Simulation summary

HSE06 hybrid DFT gives rhombohedral Ba₄CaS₅ in R3̄m a density of 4.040 g/cm³, a mean distance to the nearest neighbour of 3.118 Å, a lattice constant a of 4.428 Å, a lattice constant c of 54.44 Å and a mean distance from the S site to its 6 nearest neighbours of 3.137 Å.
r2SCAN meta-GGA gives tetragonal Ta₃W₂V in P4/mmm a density of 16.16 g/cm³, a mean distance to the nearest neighbour of 2.770 Å, a lattice constant a of 3.214 Å, a lattice constant c of 9.565 Å and a mean distance from the V site to its 8 nearest neighbours of 2.760 Å.